Relaxed structures from a DFT study of these cases:
- tetrakis(dimethylamido)hafnium adsorbed on a full inhibitor layer of benzoic acid (bound by PhCOOH + NH2* → C7H5O2* + NH3; 4.3 per nm²) on amorphous Si3N4 with 4.3 NH2 and 4.3 NH per nm²
- the reaction N-H* + Hf(NMe2)4 → N-Hf(NMe2)3* + HNMe2 (Hf(NMe2)4 = tetrakis(dimethylamido)hafnium) at a full inhibitor layer of benzoic acid (bound by PhCOOH + NH2* → C7H5O2* + NH3; 4.3 per nm²) on amorphous Si3N4 with 4.3 NH2 and 4.3 NH per nm²
- the reaction [C7H5O2]* + Hf(NMe2)4 → NMe2* + [C7H5O2]Hf(NMe2)3 (Hf(NMe2)4 = tetrakis(dimethylamido)hafnium) at a full inhibitor layer of benzoic acid (bound by PhCOOH + NH2* → C7H5O2* + NH3; 4.3 per nm²) on amorphous Si3N4 with 4.3 NH2 and 4.3 NH per nm²
- tetrakis(dimethylamido)hafnium adsorbed on a full inhibitor layer of benzoic acid (bound by PhCOOH + NH2* → C7H5O2* + NH3; 4.3 per nm²), less one molecule per cell, on amorphous Si3N4 with 4.3 NH2 and 4.3 NH per nm²
- the reaction N-H* + Hf(NMe2)4 → N-Hf(NMe2)3* + HNMe2 (Hf(NMe2)4 = tetrakis(dimethylamido)hafnium) at a full inhibitor layer of benzoic acid (bound by PhCOOH + NH2* → C7H5O2* + NH3; 4.3 per nm²), less one molecule per cell, on amorphous Si3N4 with 4.3 NH2 and 4.3 NH per nm²
- the reaction [C7H5O2]* + Hf(NMe2)4 → NMe2* + [C7H5O2]Hf(NMe2)3 (Hf(NMe2)4 = tetrakis(dimethylamido)hafnium) at a full inhibitor layer of benzoic acid (bound by PhCOOH + NH2* → C7H5O2* + NH3; 4.3 per nm²), less one molecule per cell, on amorphous Si3N4 with 4.3 NH2 and 4.3 NH per nm²

They can include metastable forms and reference structures, such as a clean host or a free molecule. Learned potentials proposed many of the starting structures, and made any amorphous part.

A slab (C43H67HfN45O10Si31), relaxed in r2SCAN+rVV10 with the first 39 atoms held:
197
Lattice="10.7284 0 0 0.5929 10.8538 0 0 0 32.5" pbc="T T F"
H 2.188 4.547 6
H 5.754 2.33 6.18
H 10.494 4.261 6.169
H 3.997 7.335 6.398
H 6.981 8.052 6.418
H 3.483 2.948 6.589
H 6.258 10.457 6.727
H 5.228 4.859 6.786
Si 1.007 4.577 6.898
H 1.956 8.568 7.009
H 10.335 1.802 7.179
N 3.734 6.919 7.282
Si 5.192 1.868 7.478
N 3.711 2.662 7.536
N 8.811 6.255 7.483
H 2.967 10.382 7.474
N 5.474 0.144 7.553
H 8.732 0.884 7.606
H 11.187 8.916 7.608
N 0.959 6.191 7.706
Si 7.428 7.49 7.714
N 8.138 0.096 7.828
Si 4.791 5.75 7.882
Si 2.231 7.385 7.867
N 10.335 8.554 8.019
N 1.193 3.546 8.275
Si 10.277 6.88 8.401
N 3.258 10.443 8.433
Si 10.619 2.415 8.501
N 6.178 6.616 8.522
Si 6.697 0.455 8.707
N 6.376 2.136 8.839
Si 2.889 3.427 8.774
Si 9.291 9.658 8.783
Si 8.696 4.95 8.914
N 7.897 8.588 8.904
N 9.094 3.269 8.985
N 3.942 4.813 9.137
N 2.371 7.853 9.543
Si 2.268 0.801 9.611
N 0.547 1.141 9.557
Si 3.478 9.264 9.637
Si 7.489 3.035 9.836
N 9.804 5.955 9.789
N 7.268 4.74 9.881
N 3.086 2.271 9.997
N 4.977 8.647 10.025
Si 6.636 8.919 10.032
Si 6.414 6.197 10.213
N 7.107 10.53 10.334
N 9.648 10.534 10.306
Si 3.92 5.095 10.83
N 3.416 10.568 10.806
Si 10.534 0.259 10.889
Si 1.956 7.074 11.111
N 7.036 7.584 11.075
N 4.999 6.296 11.228
N 2.285 5.339 11.272
N 7.766 2.484 11.476
Si 10.016 5.759 11.457
Si 8.428 10.333 11.499
Si 3.661 2.463 11.619
Si 4.699 7.946 11.634
N 0.963 9.678 11.613
N 4.642 3.814 11.665
N 11.101 7.059 11.759
N 10.489 4.112 11.855
N 3.033 7.996 12.149
N 4.749 1.271 12.17
N 10.493 1.36 12.254
Si 9.425 2.749 12.261
Si 1.432 4.238 12.334
N 8.953 8.862 12.342
Si 4.383 10.714 12.25
Si 10.632 8.578 12.443
Si 6.441 1.736 12.526
N 8.687 6.005 12.493
Si 7.937 7.5 12.486
N 2.207 2.704 12.557
H 4.846 4.135 12.611
N 5.281 9.288 12.598
Si 2.139 9.364 12.849
N 7.385 0.375 12.881
Si 1.284 1.384 13.195
N 2.948 10.836 13.307
H 8.776 5.529 13.401
H 5.5 9.171 13.58
H 7.8 10.667 13.702
O 6.239 2.715 13.896
O 9.009 2.824 13.857
O 1.29 4.932 13.858
O 6.984 7.543 13.873
N 0.861 8.82 13.882
O 3.477 5.261 14.284
C 2.32 5.276 14.645
H 0.925 8.147 14.633
O 0.792 1.62 14.766
H 4.757 7.578 14.911
O 5.476 0.922 15.019
C 5.75 2.105 15.006
C 8.975 3.549 14.967
O 8.945 4.765 14.976
C 7.5 7.841 15.079
H 8.722 0.864 15.155
H 6.35 4.784 15.278
O 8.694 7.865 15.293
H 10.622 6.315 15.396
O 2.501 2.745 15.708
C 1.632 1.913 15.791
C 5.1 8.065 15.817
C 1.865 5.68 15.999
H 1.135 10.28 16.039
C 8.736 1.352 16.121
C 6.467 8.198 16.074
C 8.914 2.733 16.192
C 5.656 2.971 16.202
C 6.047 4.309 16.202
C 0.588 6.198 16.216
H 3.121 8.418 16.56
C 4.182 8.516 16.754
H 3.71 5.074 16.875
C 1.371 1.143 17.028
C 1.422 10.714 16.992
C 2.734 5.493 17.069
H 9.073 10.404 17.229
C 8.599 0.623 17.289
C 6.898 8.726 17.291
H 4.914 1.331 17.358
C 5.228 2.368 17.388
C 8.98 3.373 17.43
C 6.073 5.016 17.398
H 6.4 6.047 17.409
H 9.119 4.446 17.456
C 10.922 6.538 17.504
H 7.962 8.775 17.476
H 9.932 6.952 17.658
C 4.618 9.091 17.943
H 0.854 9 18.146
C 1.73 1.721 18.248
H 2.154 2.719 18.246
C 5.98 9.182 18.221
C 1.254 10.007 18.176
C 2.328 5.806 18.356
C 8.658 1.258 18.523
C 8.857 2.633 18.594
C 5.217 3.091 18.569
C 5.665 4.408 18.578
C 1.057 6.33 18.576
H 3.89 9.465 18.653
H 3.004 5.637 19.188
H 6.327 9.617 19.154
H 8.019 6.553 19.292
H 8.567 0.676 19.432
C 1.519 1.027 19.429
H 9.19 8.832 19.353
C 1.584 10.592 19.392
H 4.876 2.625 19.487
H 5.685 4.968 19.506
H 8.91 3.127 19.558
H 0.74 6.575 19.584
H 4.379 0.442 20.119
H 1.43 10.043 20.316
H 1.767 1.487 20.379
C 8.182 6.539 20.381
H 5.07 7.477 20.393
C 9.241 8.692 20.444
H 9.144 6.034 20.558
H 6.679 1.309 20.707
H 10.228 8.257 20.668
H 7.4 5.92 20.827
H 9.221 9.689 20.898
N 8.167 7.867 20.953
C 4.34 0.062 21.151
H 4.415 6.051 21.211
H 3.498 7.57 21.195
H 4.268 10.047 21.153
C 4.512 7.146 21.28
C 6.513 0.878 21.706
N 6.241 10.57 21.661
H 3.863 0.845 21.763
H 7.49 0.622 22.128
Hf 6.829 8.697 22.247
H 6.084 1.674 22.335
N 5.178 7.548 22.502
H 9.597 7.918 23.554
H 4.416 5.995 23.717
C 4.488 7.093 23.686
H 3.462 7.486 23.735
N 7.827 8.947 23.996
C 9.155 8.506 24.361
H 5.018 7.418 24.583
H 9.824 9.357 24.568
H 6.221 10.091 24.728
C 7.215 9.75 25.036
H 9.139 7.881 25.266
H 7.812 10.645 25.268
H 7.098 9.184 25.971

A slab (C43H67HfN45O10Si31), relaxed in r2SCAN+rVV10 with the first 39 atoms held:
197
Lattice="10.7284 0 0 0.5929 10.8538 0 0 0 32.5" pbc="T T F"
H 2.188 4.547 6
H 5.754 2.33 6.18
H 10.494 4.261 6.169
H 3.997 7.335 6.398
H 6.981 8.052 6.418
H 3.483 2.948 6.589
H 6.258 10.457 6.727
H 5.228 4.859 6.786
Si 1.007 4.577 6.898
H 1.956 8.568 7.009
H 10.335 1.802 7.179
N 3.734 6.919 7.282
Si 5.192 1.868 7.478
N 3.711 2.662 7.536
N 8.811 6.255 7.483
H 2.967 10.382 7.474
N 5.474 0.144 7.553
H 8.732 0.884 7.606
H 11.187 8.916 7.608
N 0.959 6.191 7.706
Si 7.428 7.49 7.714
N 8.138 0.096 7.828
Si 4.791 5.75 7.882
Si 2.231 7.385 7.867
N 10.335 8.554 8.019
N 1.193 3.546 8.275
Si 10.277 6.88 8.401
N 3.258 10.443 8.433
Si 10.619 2.415 8.501
N 6.178 6.616 8.522
Si 6.697 0.455 8.707
N 6.376 2.136 8.839
Si 2.889 3.427 8.774
Si 9.291 9.658 8.783
Si 8.696 4.95 8.914
N 7.897 8.588 8.904
N 9.094 3.269 8.985
N 3.942 4.813 9.137
N 2.371 7.853 9.543
Si 2.269 0.802 9.611
N 0.548 1.143 9.558
Si 3.479 9.263 9.636
Si 7.489 3.035 9.837
N 9.803 5.956 9.789
N 7.268 4.741 9.882
N 3.089 2.27 9.996
N 4.977 8.646 10.023
Si 6.636 8.92 10.032
Si 6.414 6.197 10.214
N 7.106 10.531 10.334
N 9.648 10.539 10.304
Si 3.919 5.093 10.83
N 3.419 10.568 10.804
Si 10.534 0.26 10.888
Si 1.956 7.072 11.111
N 7.033 7.586 11.077
N 4.998 6.295 11.228
N 2.283 5.336 11.27
N 7.764 2.486 11.48
Si 10.012 5.76 11.458
Si 8.428 10.337 11.498
Si 3.659 2.462 11.62
Si 4.701 7.946 11.632
N 0.966 9.678 11.606
N 4.64 3.813 11.667
N 11.101 7.058 11.759
N 10.48 4.11 11.853
N 3.034 7.993 12.148
N 4.748 1.271 12.177
Si 4.383 10.714 12.249
N 10.489 1.357 12.256
Si 9.42 2.746 12.268
Si 1.425 4.23 12.324
N 8.956 8.866 12.335
Si 10.634 8.58 12.437
Si 6.44 1.736 12.531
N 2.199 2.697 12.549
N 8.686 6.012 12.496
Si 7.938 7.508 12.488
H 4.843 4.132 12.613
N 5.281 9.288 12.596
Si 2.141 9.364 12.844
N 7.385 0.376 12.881
Si 1.281 1.378 13.195
N 2.949 10.834 13.304
H 8.78 5.534 13.403
H 5.497 9.173 13.578
H 7.813 10.67 13.706
O 6.243 2.722 13.895
O 9.014 2.811 13.873
O 1.281 4.911 13.853
O 6.991 7.56 13.875
N 0.859 8.826 13.877
O 3.471 5.2 14.295
H 0.924 8.161 14.634
C 2.312 5.218 14.651
O 0.795 1.601 14.773
H 4.754 7.539 14.81
O 5.517 0.932 15.046
C 5.778 2.118 15.018
C 8.998 3.557 14.97
O 8.984 4.774 14.959
C 7.465 7.901 15.088
H 8.663 0.878 15.246
H 6.348 4.805 15.242
O 8.652 7.979 15.332
H 10.682 6.405 15.382
O 2.578 2.643 15.667
C 1.673 1.852 15.776
C 5.04 7.988 15.754
C 1.854 5.597 16.009
C 6.389 8.197 16.057
H 1.046 10.281 16.067
C 8.724 1.394 16.195
C 8.944 2.77 16.217
C 5.688 2.998 16.204
C 6.054 4.344 16.176
C 0.624 6.223 16.211
H 3.021 8.143 16.461
C 4.068 8.299 16.692
H 3.612 4.798 16.906
C 1.416 1.093 17.022
C 1.392 10.698 17.007
C 2.677 5.303 17.091
H 6.356 6.117 17.345
C 6.753 8.676 17.316
C 8.6 0.705 17.39
H 4.986 1.368 17.398
C 5.277 2.412 17.404
C 9.065 3.446 17.432
H 9.23 4.516 17.421
C 6.055 5.079 17.354
H 9.03 10.489 17.368
C 10.972 6.59 17.496
H 7.804 8.801 17.538
H 10.024 7.096 17.636
C 4.435 8.785 17.941
C 1.865 1.64 18.226
H 2.347 2.61 18.208
H 0.771 9.02 18.184
C 1.23 10.001 18.198
C 5.778 8.961 18.257
C 2.274 5.632 18.375
C 5.647 4.494 18.545
C 8.732 1.374 18.601
C 8.971 2.745 18.622
C 5.241 3.164 18.567
C 1.064 6.288 18.58
H 3.672 9.023 18.669
H 8.194 6.785 19.005
H 2.911 5.379 19.216
H 6.058 9.32 19.238
C 1.671 0.954 19.415
C 1.65 10.557 19.4
H 8.67 0.825 19.533
H 4.905 2.715 19.494
H 5.625 5.088 19.452
H 9.08 3.265 19.567
H 0.76 6.562 19.584
H 9.322 9.057 19.621
C 8.257 6.594 20.086
H 6.606 0.045 20.242
H 4.978 0.718 20.32
H 7.456 5.898 20.339
H 9.214 6.085 20.275
H 1.504 10.012 20.328
H 1.994 1.393 20.352
H 3.317 7.187 20.597
C 9.244 8.715 20.665
C 5.848 0.426 20.929
N 8.137 7.805 20.867
H 10.209 8.253 20.929
H 3.75 8.784 21.218
H 9.134 9.611 21.29
H 6.25 1.343 21.389
H 4.58 5.189 21.512
C 3.685 7.726 21.482
N 4.978 7.234 21.912
N 6.08 10.291 21.918
Hf 6.664 8.35 22.146
C 4.92 5.848 22.327
H 2.924 7.616 22.272
H 3.613 0.308 22.38
H 5.905 5.496 22.649
C 5.131 10.824 22.874
H 4.226 5.702 23.17
H 4.947 0.828 23.429
H 9.343 7.738 23.601
H 4.845 10.065 23.611
N 7.303 7.954 24.049
C 8.669 7.714 24.461
H 8.78 6.73 24.943
H 5.361 8.038 24.85
C 6.397 7.912 25.177
H 9.018 8.467 25.185
H 6.456 6.948 25.705
H 6.616 8.699 25.915

A slab (C43H67HfN45O10Si31), relaxed in r2SCAN+rVV10 with the first 39 atoms held:
197
Lattice="10.7284 0 0 0.5929 10.8538 0 0 0 32.5" pbc="T T F"
H 2.188 4.547 6
H 5.754 2.33 6.18
H 10.494 4.261 6.169
H 3.997 7.335 6.398
H 6.981 8.052 6.418
H 3.483 2.948 6.589
H 6.258 10.457 6.727
H 5.228 4.859 6.786
Si 1.007 4.577 6.898
H 1.956 8.568 7.009
H 10.335 1.802 7.179
N 3.734 6.919 7.282
Si 5.192 1.868 7.478
N 3.711 2.662 7.536
N 8.811 6.255 7.483
H 2.967 10.382 7.474
N 5.474 0.144 7.553
H 8.732 0.884 7.606
H 11.187 8.916 7.608
N 0.959 6.191 7.706
Si 7.428 7.49 7.714
N 8.138 0.096 7.828
Si 4.791 5.75 7.882
Si 2.231 7.385 7.867
N 10.335 8.554 8.019
N 1.193 3.546 8.275
Si 10.277 6.88 8.401
N 3.258 10.443 8.433
Si 10.619 2.415 8.501
N 6.178 6.616 8.522
Si 6.697 0.455 8.707
N 6.376 2.136 8.839
Si 2.889 3.427 8.774
Si 9.291 9.658 8.783
Si 8.696 4.95 8.914
N 7.897 8.588 8.904
N 9.094 3.269 8.985
N 3.942 4.813 9.137
N 2.371 7.853 9.543
Si 2.269 0.801 9.612
N 0.547 1.142 9.558
Si 3.478 9.264 9.636
Si 7.49 3.035 9.836
N 9.805 5.954 9.789
N 7.267 4.74 9.88
N 3.087 2.27 9.996
N 4.977 8.647 10.024
Si 6.635 8.919 10.031
Si 6.413 6.196 10.213
N 7.106 10.531 10.334
N 9.648 10.537 10.306
Si 3.92 5.094 10.83
N 3.417 10.568 10.806
Si 10.535 0.259 10.889
Si 1.956 7.073 11.111
N 7.033 7.585 11.075
N 4.998 6.296 11.227
N 2.284 5.338 11.271
N 7.766 2.485 11.478
Si 10.015 5.758 11.458
Si 8.428 10.334 11.498
Si 3.661 2.463 11.619
Si 4.7 7.945 11.634
N 0.964 9.678 11.611
N 4.643 3.813 11.665
N 11.1 7.058 11.76
N 10.487 4.112 11.862
N 3.033 7.996 12.148
N 4.749 1.27 12.171
N 10.493 1.359 12.256
Si 9.424 2.747 12.268
Si 1.433 4.237 12.335
N 8.954 8.862 12.338
Si 4.383 10.713 12.25
Si 10.632 8.578 12.442
Si 6.441 1.735 12.527
N 8.683 6.004 12.49
Si 7.938 7.501 12.484
N 2.206 2.702 12.555
H 4.845 4.134 12.611
N 5.28 9.287 12.599
Si 2.14 9.364 12.847
N 7.386 0.375 12.881
Si 1.285 1.383 13.195
N 2.949 10.835 13.305
H 8.775 5.528 13.398
H 5.502 9.169 13.58
H 7.803 10.668 13.703
O 6.24 2.718 13.895
O 9.011 2.809 13.869
O 1.298 4.93 13.86
O 6.988 7.548 13.875
N 0.86 8.822 13.881
O 3.487 5.252 14.282
C 2.331 5.268 14.646
H 0.925 8.151 14.634
O 0.799 1.62 14.769
H 4.774 7.574 14.94
O 5.495 0.921 15.024
C 5.764 2.106 15.009
C 8.988 3.551 14.969
O 8.961 4.768 14.96
C 7.516 7.847 15.075
H 8.711 0.865 15.227
H 6.345 4.789 15.269
O 8.713 7.869 15.277
H 10.648 6.336 15.4
O 2.533 2.724 15.692
C 1.655 1.902 15.784
C 5.125 8.061 15.843
C 1.881 5.669 16.002
H 1.146 10.275 16.041
C 6.495 8.206 16.08
C 8.754 1.378 16.18
C 8.942 2.759 16.211
C 5.678 2.972 16.205
C 6.059 4.314 16.198
C 0.613 6.207 16.22
H 3.155 8.389 16.62
C 4.218 8.499 16.796
H 3.714 5.026 16.879
C 1.402 1.132 17.024
C 1.446 10.706 16.991
C 2.745 5.461 17.073
C 6.94 8.738 17.29
H 9.109 10.461 17.344
C 8.645 0.68 17.37
H 4.967 1.326 17.371
C 5.272 2.366 17.397
C 9.041 3.429 17.431
H 9.184 4.501 17.426
C 6.096 5.021 17.393
H 6.415 6.055 17.4
C 10.952 6.551 17.509
H 8.006 8.798 17.456
H 9.969 6.982 17.663
C 4.667 9.077 17.978
H 0.885 8.992 18.148
C 1.778 1.706 18.241
H 2.208 2.701 18.236
C 6.032 9.184 18.235
C 1.289 9.997 18.175
C 2.343 5.777 18.361
C 8.745 1.344 18.586
C 8.95 2.72 18.617
C 5.275 3.089 18.578
C 5.711 4.41 18.58
C 1.082 6.324 18.581
H 3.946 9.441 18.7
H 3.014 5.593 19.193
H 6.388 9.619 19.165
H 8.075 6.556 19.304
C 1.577 1.01 19.423
H 9.23 8.821 19.387
C 1.637 10.577 19.389
H 8.683 0.785 19.511
H 4.954 2.62 19.502
H 5.746 4.97 19.506
H 9.035 3.239 19.565
H 0.767 6.573 19.589
H 4.393 0.428 20.167
H 1.493 10.026 20.313
H 1.839 1.467 20.37
C 8.227 6.529 20.395
H 5.033 7.533 20.393
C 9.277 8.684 20.479
H 9.187 6.019 20.575
H 10.268 8.261 20.709
H 6.703 1.26 20.78
H 7.439 5.907 20.827
H 9.243 9.682 20.932
N 8.208 7.85 20.982
H 4.472 6.019 21.111
C 4.344 0.024 21.191
H 4.27 10.012 21.167
C 4.532 7.106 21.273
H 3.499 7.493 21.274
N 6.241 10.516 21.699
H 3.864 0.795 21.817
C 6.522 0.815 21.771
H 7.492 0.545 22.2
Hf 6.847 8.646 22.273
H 6.095 1.606 22.409
N 5.244 7.424 22.493
H 4.629 5.711 23.565
C 4.646 6.808 23.654
H 9.49 7.665 23.678
H 3.606 7.137 23.799
N 7.812 8.861 24.045
C 9.076 8.298 24.466
H 5.211 7.064 24.553
H 9.814 9.081 24.698
H 6.307 10.173 24.707
C 7.243 9.728 25.059
H 7.924 10.553 25.319
H 8.964 7.683 25.372
H 7.023 9.181 25.989

A slab (C36H64HfN46O8Si31), relaxed in r2SCAN+rVV10 with the first 39 atoms held:
186
Lattice="10.7284 0 0 0.5929 10.8538 0 0 0 32.5" pbc="T T F"
H 2.188 4.547 6
H 5.754 2.33 6.18
H 10.494 4.261 6.169
H 3.997 7.335 6.398
H 6.981 8.052 6.418
H 3.483 2.948 6.589
H 6.258 10.457 6.727
H 5.228 4.859 6.786
Si 1.007 4.577 6.898
H 1.956 8.568 7.009
H 10.335 1.802 7.179
N 3.734 6.919 7.282
Si 5.192 1.868 7.478
N 3.711 2.662 7.536
N 8.811 6.255 7.483
H 2.967 10.382 7.474
N 5.474 0.144 7.553
H 8.732 0.884 7.606
H 11.187 8.916 7.608
N 0.959 6.191 7.706
Si 7.428 7.49 7.714
N 8.138 0.096 7.828
Si 4.791 5.75 7.882
Si 2.231 7.385 7.867
N 10.335 8.554 8.019
N 1.193 3.546 8.275
Si 10.277 6.88 8.401
N 3.258 10.443 8.433
Si 10.619 2.415 8.501
N 6.178 6.616 8.522
Si 6.697 0.455 8.707
N 6.376 2.136 8.839
Si 2.889 3.427 8.774
Si 9.291 9.658 8.783
Si 8.696 4.95 8.914
N 7.897 8.588 8.904
N 9.094 3.269 8.985
N 3.942 4.813 9.137
N 2.371 7.853 9.543
Si 2.261 0.798 9.612
N 0.542 1.141 9.562
Si 3.479 9.263 9.637
Si 7.491 3.033 9.837
N 9.799 5.963 9.786
N 7.271 4.741 9.888
N 3.088 2.264 9.988
N 4.978 8.647 10.032
Si 6.639 8.916 10.038
Si 6.418 6.197 10.213
N 7.109 10.528 10.342
N 9.648 10.522 10.31
Si 3.929 5.092 10.83
N 3.406 10.564 10.809
Si 10.525 0.265 10.898
Si 1.96 7.073 11.109
N 7.042 7.581 11.084
N 5.004 6.294 11.234
N 2.299 5.341 11.272
Si 10.034 5.749 11.448
N 7.752 2.466 11.468
Si 8.433 10.322 11.505
Si 3.665 2.452 11.606
Si 4.697 7.945 11.639
N 0.957 9.683 11.625
N 4.648 3.803 11.657
N 10.516 4.102 11.787
N 11.105 7.058 11.75
N 4.745 1.256 12.161
N 3.03 7.995 12.153
N 10.472 1.366 12.262
Si 9.411 2.778 12.296
Si 1.436 4.218 12.294
Si 4.369 10.708 12.256
Si 10.634 8.569 12.445
N 8.954 8.847 12.354
Si 6.436 1.711 12.492
N 2.212 2.687 12.539
N 8.724 6.006 12.514
Si 7.94 7.486 12.5
H 4.847 4.116 12.606
N 5.272 9.285 12.609
N 7.399 0.372 12.888
Si 2.132 9.362 12.859
Si 1.27 1.387 13.183
H 8.576 5.286 13.221
N 2.936 10.838 13.318
H 5.474 9.166 13.594
H 7.835 10.674 13.719
O 1.29 4.872 13.84
O 6.247 2.687 13.864
N 9.013 3.313 13.882
O 6.983 7.54 13.887
N 0.855 8.807 13.886
O 3.483 5.115 14.298
H 8.375 2.771 14.444
H 9.831 3.546 14.434
C 2.322 5.173 14.643
H 0.918 8.148 14.65
O 0.731 1.684 14.725
O 5.466 0.937 15.049
C 5.778 2.109 14.997
H 4.766 7.53 14.993
C 7.488 7.894 15.085
H 6.695 4.685 15.193
H 10.586 6.093 15.345
O 8.676 7.849 15.332
H 10.952 10.637 15.702
C 1.5 1.761 15.839
C 5.096 8.128 15.835
O 2.454 2.494 15.927
C 1.859 5.605 15.981
C 6.46 8.369 16.036
C 6.305 4.297 16.126
C 5.76 3.013 16.166
C 0.551 6.054 16.176
H 3.115 8.431 16.603
C 0.639 10.76 16.694
C 4.173 8.612 16.751
C 1.015 0.883 16.929
H 3.755 5.201 16.876
C 2.749 5.558 17.051
C 6.888 9.082 17.157
C 6.355 5.058 17.288
H 6.784 6.051 17.263
H 7.947 9.271 17.284
H 4.804 1.52 17.356
C 5.232 2.515 17.36
C 10.876 6.47 17.435
H 10.241 9.148 17.531
H 9.867 6.838 17.566
C 10.971 9.923 17.728
H 8.528 3.44 17.8
C 4.606 9.315 17.871
C 5.962 9.551 18.073
C 1.569 1.03 18.202
H 10.025 2.566 18.206
C 2.331 5.949 18.315
H 2.315 1.801 18.357
C 5.265 3.288 18.509
C 5.844 4.554 18.48
C 1.031 6.408 18.51
C 9.32 3.334 18.555
H 9.874 4.283 18.578
H 3.878 9.682 18.582
H 6.297 10.108 18.941
H 8.264 6.267 18.951
C 0.793 10.07 18.996
H 3.026 5.904 19.146
C 1.153 0.203 19.235
H 7.297 1.695 19.163
H 4.856 2.9 19.436
H 5.895 5.152 19.383
H 0.7 6.707 19.5
H 8.811 0.915 19.647
H 8.769 7.833 19.617
C 8.151 6.937 19.806
H 7.103 7.281 19.818
H 11.207 9.415 19.802
C 8.119 1.734 19.893
N 8.786 3.014 19.866
H 1.576 0.318 20.227
H 2.153 3.853 20.302
H 0.903 2.629 20.567
H 7.705 1.541 20.887
C 1.453 3.44 21.046
N 8.521 6.271 21.03
Hf 9.24 4.363 21.307
N 0.536 4.446 21.537
H 1.934 6.039 21.462
H 2.057 3.008 21.861
H 8.98 8.045 22.099
H 6.62 3.978 22.154
C 1.233 5.55 22.158
C 8.346 7.146 22.171
H 7.305 7.495 22.262
H 0.529 6.311 22.506
H 1.824 5.219 23.026
C 7.046 3.654 23.113
N 8.494 3.685 23.064
H 8.602 6.631 23.102
H 6.663 2.641 23.312
H 6.641 4.32 23.89
H 10.191 3.318 24.219
C 9.104 3.268 24.303
H 8.83 2.235 24.565
H 8.797 3.906 25.146
